{"compound": "gaseous Hf(NMe2)(OH)", "system": "name: (dimethylamido)(hydroxo)hafnium", "method": "G0W0@ωB97X-D3(BJ)//ωB97X-D3(BJ)", "remark": "not checked against measurements", "EB of occupied level 13 (numbered from the HOMO, degenerate levels grouped) [eV]": 27.4, "EB of occupied level 14 (numbered from the HOMO, degenerate levels grouped) [eV]": 29.9}
{"compound": "gaseous RuBr(CO)4", "system": "name: bromotetracarbonylruthenium", "method": "G0W0@ωB97X-D3(BJ)//ωB97X-D3(BJ)", "remark": "not checked against measurements", "EB of occupied level 13 (numbered from the HOMO, degenerate levels grouped) [eV]": 16.6, "EB of occupied level 14 (numbered from the HOMO, degenerate levels grouped) [eV]": 16.9, "EB of occupied level 15 (numbered from the HOMO, degenerate levels grouped) [eV]": 17.3, "EB of occupied level 16 (numbered from the HOMO, degenerate levels grouped) [eV]": 19.7, "EB of occupied level 17 (numbered from the HOMO, degenerate levels grouped) [eV]": 20.0, "EB of occupied level 18 (numbered from the HOMO, degenerate levels grouped) [eV]": 22.7}
{"compound": "gaseous RhOCl", "system": "name: chlorooxorhodium", "method": "G0W0@ωB97X-D3(BJ)//ωB97X-D3(BJ)", "remark": "not checked against measurements", "EB of occupied level 13 (numbered from the HOMO, degenerate levels grouped) [eV]": 15.0, "EB of occupied level 14 (numbered from the HOMO, degenerate levels grouped) [eV]": 15.5, "EB of occupied level 15 (numbered from the HOMO, degenerate levels grouped) [eV]": 16.0, "EB of occupied level 16 (numbered from the HOMO, degenerate levels grouped) [eV]": 24.5, "EB of occupied level 17 (numbered from the HOMO, degenerate levels grouped) [eV]": 28.8, "EB of occupied level 18 (numbered from the HOMO, degenerate levels grouped) [eV]": 30.4}
{"compound": "gaseous MoCl2(OMe)", "system": "name: dichloro(methoxo)molybdenum", "method": "G0W0@ωB97X-D3(BJ)//ωB97X-D3(BJ)", "remark": "not checked against measurements", "EB of occupied level 13 (numbered from the HOMO, degenerate levels grouped) [eV]": 13.2, "EB of occupied level 14 (numbered from the HOMO, degenerate levels grouped) [eV]": 13.4, "EB of occupied level 15 (numbered from the HOMO, degenerate levels grouped) [eV]": 13.5, "EB of occupied level 16 (numbered from the HOMO, degenerate levels grouped) [eV]": 16.1, "EB of occupied level 17 (numbered from the HOMO, degenerate levels grouped) [eV]": 16.4, "EB of occupied level 18 (numbered from the HOMO, degenerate levels grouped) [eV]": 16.7}
{"compound": "gaseous PtCl2(CO)2", "system": "name: dicarbonyldichloroplatinum", "method": "G0W0@ωB97X-D3(BJ)//ωB97X-D3(BJ)", "remark": "not checked against measurements", "EB of occupied level 13 (numbered from the HOMO, degenerate levels grouped) [eV]": 21.0, "EB of occupied level 14 (numbered from the HOMO, degenerate levels grouped) [eV]": 24.2, "EB of occupied level 15 (numbered from the HOMO, degenerate levels grouped) [eV]": 37.0}
{"compound": "gaseous Cu(NEt2)", "system": "name: (diethylamido)copper", "method": "G0W0@ωB97X-D3(BJ)//ωB97X-D3(BJ)", "remark": "not checked against measurements", "EB of occupied level 13 (numbered from the HOMO, degenerate levels grouped) [eV]": 15.5, "EB of occupied level 14 (numbered from the HOMO, degenerate levels grouped) [eV]": 18.5, "EB of occupied level 15 (numbered from the HOMO, degenerate levels grouped) [eV]": 19.6, "EB of occupied level 16 (numbered from the HOMO, degenerate levels grouped) [eV]": 22.3, "EB of occupied level 17 (numbered from the HOMO, degenerate levels grouped) [eV]": 23.9, "EB of occupied level 18 (numbered from the HOMO, degenerate levels grouped) [eV]": 26.5}
{"compound": "gaseous Ta(NtBu)(OH)2", "system": "name: (tert-butylimido)dihydroxotantalum", "method": "G0W0@ωB97X-D3(BJ)//ωB97X-D3(BJ)", "remark": "not checked against measurements", "EB of occupied level 13 (numbered from the HOMO, degenerate levels grouped) [eV]": 15.0, "EB of occupied level 14 (numbered from the HOMO, degenerate levels grouped) [eV]": 15.2, "EB of occupied level 15 (numbered from the HOMO, degenerate levels grouped) [eV]": 17.0, "EB of occupied level 16 (numbered from the HOMO, degenerate levels grouped) [eV]": 17.6, "EB of occupied level 17 (numbered from the HOMO, degenerate levels grouped) [eV]": 22.1, "EB of occupied level 18 (numbered from the HOMO, degenerate levels grouped) [eV]": 22.5}
{"compound": "gaseous BPhCl2", "system": "name: dichloro(phenyl)borane", "method": "G0W0@ωB97X-D3(BJ)//ωB97X-D3(BJ)", "EB of occupied level 13 (numbered from the HOMO, degenerate levels grouped) [eV]": 20.0}
{"compound": "gaseous RhCp(C4H6)", "system": "name: (butadiene)(cyclopentadienyl)rhodium", "method": "G0W0@ωB97X-D3(BJ)//ωB97X-D3(BJ)", "remark": "not checked against measurements", "EB of occupied level 13 (numbered from the HOMO, degenerate levels grouped) [eV]": 16.6, "EB of occupied level 14 (numbered from the HOMO, degenerate levels grouped) [eV]": 17.5, "EB of occupied level 15 (numbered from the HOMO, degenerate levels grouped) [eV]": 17.6, "EB of occupied level 16 (numbered from the HOMO, degenerate levels grouped) [eV]": 18.0, "EB of occupied level 17 (numbered from the HOMO, degenerate levels grouped) [eV]": 20.4, "EB of occupied level 18 (numbered from the HOMO, degenerate levels grouped) [eV]": 22.5}
{"compound": "gaseous LaCp2", "system": "name: bis(cyclopentadienyl)lanthanum", "method": "G0W0@ωB97X-D3(BJ)//ωB97X-D3(BJ)", "remark": "not checked against measurements", "EB of occupied level 13 (numbered from the HOMO, degenerate levels grouped) [eV]": 24.1, "EB of occupied level 14 (numbered from the HOMO, degenerate levels grouped) [eV]": 24.4, "EB of occupied level 15 (numbered from the HOMO, degenerate levels grouped) [eV]": 24.5, "EB of occupied level 16 (numbered from the HOMO, degenerate levels grouped) [eV]": 26.4, "EB of occupied level 17 (numbered from the HOMO, degenerate levels grouped) [eV]": 26.9}
{"compound": "gaseous Ti(NEtMe)2", "system": "name: bis(ethylmethylamido)titanium", "method": "G0W0@ωB97X-D3(BJ)//ωB97X-D3(BJ)", "remark": "not checked against measurements", "EB of occupied level 13 (numbered from the HOMO, degenerate levels grouped) [eV]": 14.5, "EB of occupied level 14 (numbered from the HOMO, degenerate levels grouped) [eV]": 15.0, "EB of occupied level 15 (numbered from the HOMO, degenerate levels grouped) [eV]": 15.4, "EB of occupied level 16 (numbered from the HOMO, degenerate levels grouped) [eV]": 15.5, "EB of occupied level 17 (numbered from the HOMO, degenerate levels grouped) [eV]": 16.0, "EB of occupied level 18 (numbered from the HOMO, degenerate levels grouped) [eV]": 19.0}
{"compound": "gaseous CHF2", "system": "name: difluoromethyl radical", "method": "G0W0@ωB97X-D3(BJ)//ωB97X-D3(BJ)", "remark": "not checked against measurements", "EB of occupied level 13 (numbered from the HOMO, degenerate levels grouped) [eV]": 40.2}
{"compound": "gaseous FeCpH(CO)", "system": "name: carbonyl(cyclopentadienyl)hydridoiron", "method": "G0W0@ωB97X-D3(BJ)//ωB97X-D3(BJ)", "remark": "not checked against measurements", "EB of occupied level 13 (numbered from the HOMO, degenerate levels grouped) [eV]": 14.2, "EB of occupied level 14 (numbered from the HOMO, degenerate levels grouped) [eV]": 14.2, "EB of occupied level 15 (numbered from the HOMO, degenerate levels grouped) [eV]": 15.6, "EB of occupied level 16 (numbered from the HOMO, degenerate levels grouped) [eV]": 15.7, "EB of occupied level 17 (numbered from the HOMO, degenerate levels grouped) [eV]": 15.9, "EB of occupied level 18 (numbered from the HOMO, degenerate levels grouped) [eV]": 17.9}
{"compound": "gaseous SiHMe(OEt)2", "system": "name: diethoxy(methyl)silane (DEMS)", "method": "G0W0@ωB97X-D3(BJ)//ωB97X-D3(BJ)", "EB of occupied level 13 (numbered from the HOMO, degenerate levels grouped) [eV]": 16.7, "EB of occupied level 14 (numbered from the HOMO, degenerate levels grouped) [eV]": 17.8}
{"compound": "gaseous SiMe2(iPr)", "system": "name: isopropyldimethylsilicon", "method": "G0W0@ωB97X-D3(BJ)//ωB97X-D3(BJ)", "remark": "not checked against measurements", "EB of occupied level 13 (numbered from the HOMO, degenerate levels grouped) [eV]": 22.1, "EB of occupied level 14 (numbered from the HOMO, degenerate levels grouped) [eV]": 22.6, "EB of occupied level 15 (numbered from the HOMO, degenerate levels grouped) [eV]": 24.7}
{"compound": "gaseous IrOBr4", "system": "name: tetrabromooxoiridium", "method": "G0W0@ωB97X-D3(BJ)//ωB97X-D3(BJ)", "remark": "not checked against measurements", "EB of occupied level 13 (numbered from the HOMO, degenerate levels grouped) [eV]": 14.2, "EB of occupied level 14 (numbered from the HOMO, degenerate levels grouped) [eV]": 14.4, "EB of occupied level 15 (numbered from the HOMO, degenerate levels grouped) [eV]": 15.0, "EB of occupied level 16 (numbered from the HOMO, degenerate levels grouped) [eV]": 15.2, "EB of occupied level 17 (numbered from the HOMO, degenerate levels grouped) [eV]": 16.1, "EB of occupied level 18 (numbered from the HOMO, degenerate levels grouped) [eV]": 16.3}
{"compound": "gaseous MoF5Cl", "system": "name: chloropentafluoromolybdenum", "method": "G0W0@ωB97X-D3(BJ)//ωB97X-D3(BJ)", "remark": "not checked against measurements", "EB of occupied level 13 (numbered from the HOMO, degenerate levels grouped) [eV]": 37.7}
{"compound": "gaseous SF5", "system": "name: sulfur pentafluoride", "method": "G0W0@ωB97X-D3(BJ)//ωB97X-D3(BJ)", "remark": "not checked against measurements", "EB of occupied level 13 (numbered from the HOMO, degenerate levels grouped) [eV]": 39.1}
{"compound": "gaseous Mo(NCMe)2", "system": "name: bis(acetonitrile)molybdenum", "method": "G0W0@ωB97X-D3(BJ)//ωB97X-D3(BJ)", "remark": "not checked against measurements", "EB of occupied level 13 (numbered from the HOMO, degenerate levels grouped) [eV]": 15.1, "EB of occupied level 14 (numbered from the HOMO, degenerate levels grouped) [eV]": 16.7, "EB of occupied level 15 (numbered from the HOMO, degenerate levels grouped) [eV]": 23.6, "EB of occupied level 16 (numbered from the HOMO, degenerate levels grouped) [eV]": 27.2}
{"compound": "gaseous InEt(hmds)", "system": "name: (bis(trimethylsilyl)amido)(ethyl)indium", "method": "G0W0@ωB97X-D3(BJ)//ωB97X-D3(BJ)", "remark": "not checked against measurements", "EB of occupied level 13 (numbered from the HOMO, degenerate levels grouped) [eV]": 13.3, "EB of occupied level 14 (numbered from the HOMO, degenerate levels grouped) [eV]": 13.6, "EB of occupied level 15 (numbered from the HOMO, degenerate levels grouped) [eV]": 14.0, "EB of occupied level 16 (numbered from the HOMO, degenerate levels grouped) [eV]": 14.3, "EB of occupied level 17 (numbered from the HOMO, degenerate levels grouped) [eV]": 14.5, "EB of occupied level 18 (numbered from the HOMO, degenerate levels grouped) [eV]": 15.1}
{"compound": "gaseous ZrCpH", "system": "name: (cyclopentadienyl)hydridozirconium", "method": "G0W0@ωB97X-D3(BJ)//ωB97X-D3(BJ)", "remark": "not checked against measurements", "EB of occupied level 13 (numbered from the HOMO, degenerate levels grouped) [eV]": 22.9, "EB of occupied level 14 (numbered from the HOMO, degenerate levels grouped) [eV]": 27.2, "EB of occupied level 15 (numbered from the HOMO, degenerate levels grouped) [eV]": 35.3, "EB of occupied level 16 (numbered from the HOMO, degenerate levels grouped) [eV]": 36.4}
{"compound": "gaseous BCl2(dmp)", "system": "name: dichloro(3-dimethylaminopropyl)borane", "method": "G0W0@ωB97X-D3(BJ)//ωB97X-D3(BJ)", "EB of occupied level 13 (numbered from the HOMO, degenerate levels grouped) [eV]": 15.4, "EB of occupied level 14 (numbered from the HOMO, degenerate levels grouped) [eV]": 16.1, "EB of occupied level 15 (numbered from the HOMO, degenerate levels grouped) [eV]": 16.8, "EB of occupied level 16 (numbered from the HOMO, degenerate levels grouped) [eV]": 17.4, "EB of occupied level 17 (numbered from the HOMO, degenerate levels grouped) [eV]": 18.2, "EB of occupied level 18 (numbered from the HOMO, degenerate levels grouped) [eV]": 19.6}
{"compound": "gaseous P(OMe)", "system": "name: methoxophosphorus", "method": "G0W0@ωB97X-D3(BJ)//ωB97X-D3(BJ)", "remark": "not checked against measurements", "EB of occupied level 13 (numbered from the HOMO, degenerate levels grouped) [eV]": 32.2}
{"compound": "gaseous Ru(OH)2", "system": "name: dihydroxoruthenium", "method": "G0W0@ωB97X-D3(BJ)//ωB97X-D3(BJ)", "remark": "not checked against measurements", "EB of occupied level 13 (numbered from the HOMO, degenerate levels grouped) [eV]": 13.7, "EB of occupied level 14 (numbered from the HOMO, degenerate levels grouped) [eV]": 15.5, "EB of occupied level 15 (numbered from the HOMO, degenerate levels grouped) [eV]": 15.9, "EB of occupied level 16 (numbered from the HOMO, degenerate levels grouped) [eV]": 16.7, "EB of occupied level 17 (numbered from the HOMO, degenerate levels grouped) [eV]": 17.3, "EB of occupied level 18 (numbered from the HOMO, degenerate levels grouped) [eV]": 29.6}